1. Ti4P3S in P-6m2: PBEsol formation energy from the elements -1.3 eV atom⁻¹
2. MnCrNbO6 (manganese chromium niobium oxide) in P312: r2SCAN crystallographic density D_x 5.46 g/cm^3, formation energy ΔE_cp relative to the most competing phases 18 meV per atom, cohesive energy 5.82 eV atom⁻¹